Formula	Symmetry	Method	Remark	E − E(C2/m) [meV atom⁻¹]
α′-CoFe	-	PW91	doubtful: it includes the strain energy of another functional's geometry	-44.48
MgZnO₂	P3m1, trigonal	LDA (VWN)	doubtful: it includes the strain energy of another functional's geometry	19.11